First-principles data

HSE06 on r2SCAN geometries gives an O atom (bonded to 2 In, 1 Ga and 1 Zn; 2.73 Å from the defect) at interstitial H (charge -1; as a hydroxyl; nearest metals Zn at 2.1 Å, Ga at 2.4 Å, In at 2.5 Å, Zn at 2.6 Å and Zn at 2.7 Å) in amorphous InGaZnO4 (remark: such values missed their lab check; a learned potential made the glass; metals trap two of the electrons, and in HSE06 such forms are almost never as stable as charge +1; includes a lasting rearrangement of the glass) an electric quadrupole coupling constant C_Q of the O-17 nucleus of -3.07 MHz.